| Compound | Space group | Case | Method | Remark | Result |
|---|---|---|---|---|---|
| GaSe₂Y | R3̄m, no. 166 | - | PET-OMat-S (machine-learned potential) | - | volume per atom 26.9 Å3/atom |
| CuLiSc₂Se₄ | I4̄2m, no. 121 | - | DFT-PBEsol | - | Debye temperature from elastic constants 173.7 K |
| InAl4P5 | R3m | -0.5% biaxial strain in the (0001) plane | hybrid DFT (HSE06) | - | calculated min. direct gap 2.886 eV |
| Cs2SrMnI6 | Fm-3m | - | DFT (r2SCAN) | doubtful | m_e* 1.55 m0 |